First-principles data

With PBEsol (partly with r²SCAN force constants) + T-matrix and Boltzmann transport, we obtain for a Be-for-B substitution (Be_B) in BN (#216) (-1 charge state, 1 × 10²⁰ defects per cm³, excluding phonon scattering by free carriers) (remark: the same calculation in r2SCAN missed its lab check on dopants that give free carriers; the defect's scattering is probably a little low) a phonon thermal conductivity kph at room temperature for a Casimir length of 20 nm of 66.2 W/mK, a phonon thermal conductivity kph at room temperature for a Casimir length of 100 nm of 200 W/mK and a phonon thermal conductivity kph at room temperature for a Casimir length of 1000 nm of 477 W/mK.

With r²SCAN, we obtain for a Ga vacancy with added H near the interface of amorphous SiO2 on amorphous InGaZnO4 (model 2) (2.4 angstroms inside the InGaZnO4 (amorphous) from interface 1) (remark: one site in one model; the defect moves or rebonds away from this site; includes a wider rearrangement of the stack; its depth differs with its charge; not checked against measurements) a binding energy Eb referenced to an isolated H atom, positive for a bound state, with the defect charge unchanged at -1 of 4.06 eV.

With RPBE on r²SCAN+rVV10 geometries, we obtain for one K atom on free-standing monolayer 1H-WS2 with O in place of one S of the upper face (remark: the same calculation in r2SCAN+rVV10 missed its lab check) an adsorption energy at the most stable site, relative to the isolated atom (positive = bound) of 1.11 eV, an ETS (through-sheet penetration, free atom = 0) of 10.26 eV, an energy at the global minimum site vs. adatom on the pristine sheet of -0.36 eV and a ΔETS for passing through the sheet (ref. adatom on pristine sheet) of 11.01 eV.

With rev-vdW-DF2, we obtain for atomic Cl adsorbed on Si-terminated MnP-type RhSi(011) (axes b < a < c) precovered with 3.8 (Cp) per nm² (periodic surface cell of 1.58 square nanometres) (remark: this method missed its lab check on clean surfaces; the layer rearranges into a higher form than its reference, and a lower one may exist; the search may have missed a lower arrangement of the layer) an adsorption energy ΔE_ads (exothermic negative) of -3.20 eV.

Calculations on the reaction O-H* + Ru(EtCp)2 → O-Ru(EtCp)* + EtCpH (Ru(EtCp)2 = bis(ethylcyclopentadienyl)ruthenium) at a full inhibitor layer of (3-aminopropyl)triethoxysilane (bound by APTES + H* → SiC7H18NO2* + C2H6O; 1.4 per nm²), less one molecule per cell, on amorphous SiO2 with 4.1 OH per 100 Å² of surface (1.45 nm² supercell, gas pressure 10 Pa) with transition-state theory on r²SCAN+rVV10 (remark: not checked against measurements; one patch of a glass that a learned potential made; the slab has a lower form; with estimated vibrations) yield a lg(k_des/s⁻¹) for gaseous product desorption, T = 250 °C of 3.0 and a base-10 logarithm of the per-site forward rate in s⁻¹ at 250 °C, assuming no reverse reaction of -15.8.

Calculations on Cr on W's site in free-standing monolayer 2H-WSe2 with HSE06 (remark: may be a broken-symmetry spin state; such sites, shapes and spins missed their lab check) yield a μ_spin, net, at charge +1 of 1 μ_B, a μ_spin, net, at charge 0 of 0.0 μ_B and a μ_spin, net, at charge -1 of 1 μ_B.

With HISS, we obtain for an N dangling bond (backed by three Ga) with S in place of the N near the interface of Al2O3 on GaN(0001) (Al2O3/GaN interface 2, nitrogen-polar (000-1) orientation of the GaN, 1.3 Å into the GaN) (remark: one site in one model; shallow levels aren't counted) a stable charge state across the GaN band gap of 0.00 e.

With r²SCAN, we obtain for an O atom (bonded to 2 In and 1 Ga; 3.82 Å from the defect) at interstitial H (charge -1; as a hydroxyl; nearest metals Ga at 2.4 Å, Zn at 2.6 Å, In at 3.0 Å, Ga at 3.1 Å and Zn at 3.3 Å) in amorphous phase of In-Ga-Zn-O with 1:3:2 cation stoichiometry (remark: not checked against measurements; a learned potential made the glass; metals trap two of the electrons, and in HSE06 such forms are almost never as stable as charge +1; includes a lasting rearrangement of the glass; without the cell's charged background, about 0.2 eV higher per unit of positive charge; with the core hole its sign may differ) an initial-state O 1s core-level shift (CLS) from the mean O binding energy in the defect-free film of 0.11 eV and an initial-state chemical shift of the O 1s XPS binding energy from the same atom's defect-free value of 0.05 eV.

Calculations on an O atom (bonded to 1 Ga and 2 Zn at 1.80 to 1.97 Å) in InGaZnO4 (amorphous, low density, 5.53 g/cm³) (pristine structure from quench run 1) with r²SCAN with semicore states (remark: such values missed their lab check; a learned potential made the glass; the sign means little, as η is near 1) yield a nuclear quadrupole coupling constant C_Q of ¹⁷O of 4.53 MHz.

Calculations on the gas-phase reaction TeFCl → TeCl + F with ωB97M(2)//PBE0-D3(BJ) (remark: spin-orbit coupling is treated only roughly) yield a ΔH_diss(298 K) of the bond of 343.4 kJ mol⁻¹.

With optB88-vdW//rev-vdW-DF2, we obtain for the reaction AlH2(Cp)* → AlH(Cp)* + H* on Al/Rh-terminated RhAl(110) (remark: this method puts whole depositions too far uphill) a reaction energy at infinite separation of the adsorbed species of 0.01 eV.

Calculations on (cyclopentadienyl)trimethoxohafnium adsorbed on amorphous MoO3 with 4.1 OH per nm² (a model of molybdenum's native oxide) (1.46 nm² cell, gas at 10 Pa) with transition-state theory on r²SCAN+rVV10 (remark: not checked against measurements; includes a rearrangement of the surface; one patch of a glass that a learned potential made) yield a log10 of the fractional coverage of physisorbed or chemisorbed intact molecules in equilibrium with the gas at 250 °C, not counting reactions of -0.2.